clean (010) face of orthorhombic NiSi (Pnma, shortest axis b), surface Si atom (bonded to 4 Ni and Si, and to C of the adsorbate; level with the adsorbate-free surface's top heavy atom) beside intact adsorbed Ru(EtCp)2, θ = 0.44 nm⁻² | r2SCAN+rVV10 (remark: the thin slab distorts; the surface is metastable, as it has a lower form; partly dissociated, with a bond stretched by over 18%) | min. Si-Ni bond distance: 2.29 angstrom | maximum Si–Ni bond length: 2.39 angstrom | Si-Si bond distance: 2.50 angstrom | distance from surface Si to the bonded C atom of the adsorbate: 1.97 angstrom